Calculated properties

When a W atom (bonded to 6 C, and to Ga of the surface) of intact adsorbed W(CO)6 on clean GaN(10-10) (at a coverage of 1.01/nm²) is calculated with r2SCAN+rVV10 (remark: at best metastable, as a reacted form is lower), the distance from W to its nearest bonded C neighbour is 2.00 Å, the distance from W to its farthest bonded C neighbor is 2.26 Å, the distance from adsorbate W to the bonded surface Ga atom is 2.98 Å and the z − z(top heavy atom of the adsorbate-free surface) is 2.8 Å.